At the ωB97M-V/C-PCM//B3LYP-D4 level, the silicon nitride wet-etch step in which water, aided by H$_{3}$PO$_{4}$, cleaves the Si–N bond of SiF$_{2}$-NH in the ring cluster model SiF$_{2}$NH(SiH$_{2}$NH)$_{3}$ in aqueous solution (3 extra explicit H2O, [etchant] = 1 M, associative pathway) (remark: this method missed its lab check) shows a ΔG(INT7) vs. separated reactants (adduct, 25 °C) of 16.6 kJ mol⁻¹, a Gibbs energy of the eighth transition state relative to the separated reactants (H transfer, 25 °C) of 17.6 kJ/mol, a Gibbs energy of the eighth intermediate relative to the separated reactants (adduct, 25 °C) of 3.9 kJ/mol, a Gibbs energy of the ninth transition state relative to the separated reactants (Si-N breaks, 25 °C) of 21.8 kJ/mol and a G$_{rel}$ of the product complex (25 °C, reference: infinitely separated reactants) of -25.1 kJ mol⁻¹.